Simulation summary

## Ga3AlN4 (space group P-43m), +1.6% biaxial strain in the (001) plane
r²SCAN results
density: 5.354 g/cm³
mean distance to the nearest neighbour: 1.923 Å
shortest distance from N to its first shell of neighbours: 1.901 Å
longest distance from N to its first shell of neighbours: 1.961 Å
strain normal to the (001) plane: -1.819 %

## rhombohedral Hf2InN (space group R-3m)
r²SCAN results
density: 12.03 g/cm³
mean distance to the nearest neighbour: 2.456 Å
lattice constant a: 3.226 Å
lattice constant c: 22.32 Å
mean distance from the Hf site to its 3 nearest neighbours: 2.245 Å

## monoclinic Ta2Ru2NiCo3 (space group C2/m)
r²SCAN results
density: 12.98 g/cm³
mean distance to the nearest neighbour: 2.619 Å
lattice constant a: 9.045 Å
lattice constant b: 5.284 Å
lattice constant c: 5.255 Å
β of the conventional cell: 125.5 °

## orthorhombic HfRhSi2 (space group Pmn2_1)
r²SCAN results
density: 9.383 g/cm³
mean distance to the nearest neighbour: 2.524 Å
lattice constant a: 3.915 Å
lattice constant b: 5.916 Å
lattice constant c: 5.158 Å
mean distance from the Rh site to its 7 nearest neighbours: 2.510 Å

## orthorhombic ordered Ni2Si0.5Ge0.5 (space group Imma)
PBEsol results
density: 8.024 g/cm³
mean distance to the nearest neighbour: 2.264 Å
lattice constant a: 4.854 Å
lattice constant b: 4.861 Å
lattice constant c: 11.77 Å
mean distance from the Ni site to its first shell of neighbours: 2.463 Å

## tetragonal Ag2Zr2Zn (space group I4/mmm)
r²SCAN results
density: 8.239 g/cm³
mean distance to the nearest neighbour: 2.878 Å
lattice constant a: 3.050 Å
lattice constant c: 20.08 Å
mean distance from the Ag site to its 12 nearest neighbours: 2.995 Å

## cubic NbRu2Cu (space group Fm-3m)
PBEsol results
density: 10.69 g/cm³
mean distance to the nearest neighbour: 2.625 Å
lattice constant a: 6.063 Å
mean distance from the Cu site to its 8 nearest neighbours: 2.625 Å

## CaIn2Cl4 (space group C2/m)
r2SCAN+rVV10 results
density: 3.264 g/cm³
mean distance to the nearest neighbour: 2.781 Å
lattice constant b: 4.006 Å
lattice constant c: 8.749 Å
β of the conventional cell: 112.9 °
mean distance from the Ca site to its 6 nearest neighbours: 2.715 Å

## HfV2Se4 (space group Imma)
PBEsol results
density: 7.324 g/cm³
mean distance to the nearest neighbour: 2.558 Å
lattice constant a: 8.252 Å
lattice constant b: 8.259 Å
lattice constant c: 7.934 Å
mean distance from the Se site to its 7 nearest neighbours: 2.791 Å

## rhombohedral Mg2Hg3STe4 (space group R3m)
r²SCAN results
density: 6.030 g/cm³
mean distance to the nearest neighbour: 2.735 Å
lattice constant a: 4.540 Å
lattice constant c: 55.20 Å
mean distance from the Hg site to its first shell of neighbours: 2.758 Å

## orthorhombic V3Ag (space group Cmmm)
r²SCAN results
density: 7.597 g/cm³
mean distance to the nearest neighbour: 2.549 Å
lattice constant a: 3.070 Å
lattice constant b: 4.268 Å
lattice constant c: 8.697 Å
mean distance from the Ag site to its 14 nearest neighbours: 2.898 Å

## cubic LiRhIn2 (space group Fm-3m)
PBEsol results
density: 8.494 g/cm³
mean distance to the nearest neighbour: 2.783 Å
lattice constant a: 6.427 Å
mean distance from the Rh site to its 8 nearest neighbours: 2.783 Å